First-principles data

formula	system	method	remark	Fermi level, counted upwards from the conduction band minimum, at which the ion takes two electrons and parts into a neutral O vacancy and a distant ion (charge +1) [eV]
F on O's site in amorphous InGaZnO4 (cooled at 3 K/ps)	at an O site originally bonded to Ga at 1.85 Å, Zn at 1.96 Å, In at 2.16 Å, In at 2.38 Å	DD-PBE0	a learned potential made the glass; not checked against measurements; one site in one model	-0.13
one Cl atom replacing one O atom in amorphous In-Ga-Zn oxide (In:Ga:Zn atomic ratio 2:3:1)	at an O site originally bonded to Ga at 1.84 Å, Ga at 1.87 Å, In at 2.07 Å	DFT (r2SCAN)	a learned potential made the glass; not checked against measurements; one site in one model; includes a lasting rearrangement of the glass	0.16